DFT results

Cd8NaNi4 (I4/mmm), (101) slab, no spin by r2SCAN → specific surface energy 0.95 J/m^2
CaGa4O7 (C2/c), (31-1) surface by r2SCAN → specific surface energy 1.12 J/m^2